SrCaNi3 (P3m1), (11-20) surface, 6.0 Å film by PBEsol → work function 3.23 eV
ScSeS (P2_1), (100) surface plane, 14.7-Å-thick slab by r²SCAN (remark: doubtful: the cells may differ in a second way, such as a distortion that only some of them made, so their differences needn't come from the stated change) → electron affinity χ 3.82 eV
Cs2Ge3Te5 (C2/m), (010) surface plane, 4.3-Å-thick slab by r2SCAN+rVV10 → electron affinity χ 3.63 eV
SrRuNiO6 (P312) by PBEsol → softest optical mode frequency at q = 0 (negative if unstable) 119.0 1/cm
AuAg4, (001) film, about 10 Å thick ({100} on the underlying cubic axes), with Cu for the outermost Ag by PBEsol → N(E) within ~0.2 eV of EF 0.252 states/eV per atom
Al2Se3 (I4_1md), In substituting for Al, 1/16 substitution by SCAN (remark: doubtful: it includes the strain energy of another functional's geometry) → ΔE_sub 0.93 eV
Pd3Te4 (C2/m) by optB88-vdW → N(E) within ~0.4 eV of EF 0.443 states/eV per atom
BaBi3 (Pm-3m), (111) surface plane, 11.7-Å-thick slab by HSE06 → N(E) within ~0.2 eV of EF 0.496 states/eV per atom
MgCd2ZnS4 (R3m), (11-20) surface plane, 10.0-Å-thick slab by r²SCAN → surface formation energy 0.49 J/m^2
WMo2Cr (F-43m) by HSE06 (remark: doubtful) → largest local magnetic moment (spin contribution) 0.003 μB
Fe4Pt2Pd2Ni, film with its surfaces parallel to the (100) planes, approximately 11 Å thick, indexed in the unit cell of the ordered structure by PBEsol → N(E) within ~0.2 eV of EF 0.842 states/eV per atom, spin polarisation in the vicinity of the Fermi level -59.42 %, largest local magnetic moment (spin contribution) 3.044 μB
La4Y2Sb3P (Amm2) by PBEsol → N(E) within ~0.4 eV of EF 0.845 states/eV per atom, alloy formation enthalpy from the P4/mbm parent compounds La2YSb2 and La2YP2 18.83 meV/atom